* Sc2Bi3Sb3S12 (R3): evGW@r2SCAN calculated band gap 3.0 eV